First-principles data

When MeNH2 adsorbed on bare Cu(111) (coverage 1.14 per nm², intact) is calculated with RPBE, the shortest bond from adsorbate N to surface Cu is 2.21 Å.